AM05 run on Mo3Nb2Ti in Cmmm, under biaxial strain of +1.5% in the (010) plane, other dimensions fixed finished: N(E) within ~0.2 eV of EF = 1.125 states/eV per atom
MS2 run on SnZr2 in P6_3/mmc (remark: doubtful) finished: N(E) within ~0.2 eV of EF = 0.361 states/eV per atom